Computed values

amorphous SiO₂ carrying 2.1 O-bound trimethylsilyl groups and 2.1 OH on each square nanometer, etch step (*O)3Si(OH) + HF(g) → (*O)3SiF + H2O(g) (HF replacing OH), reaction site: Si, initial bonds to O: 1.60, 1.61, 1.62 and 1.65 Å, bond broken: 1.62 Å, cell area: 1.45 nm² by r2SCAN+rVV10 (remark: this method missed its lab check on barriers; one patch of a glass that a learned potential made; one site of one small amorphous model) => forward barrier from the adsorbed state 1.14 eV, ΔETS vs. isolated reactants 0.57 eV, E(TS) − E(adsorbed products) 1.33 eV